DFT results

- HfVS₄ (space group I4̄), FM state: DFT (r2SCAN) total magnetic moment per atom 0.17 μ_B/atom
- tetragonal Ru₂Sr₃O₇, under biaxial strain of -1% in the (110) plane: HISS total magnetic moment per atom 0.33 μ_B/atom
- PdAgCo₄ (space group P4/mmm): SCAN total magnetic moment per atom 1.28 μ_B/atom
- Pt₆CrAs (space group P4/mmm): optB88-vdW total magnetic moment per atom 0.48 μ_B/atom